First-principles data

Crystal & Symmetry & Functional & Result \\
\hline
Zr3PS4 & R-3m & PBEsol & mean atomic volume 21.2 Å³/atom \\
delta-tungstia (0 0 1) & - & r2SCAN & ionisation energy 8.11 eV \\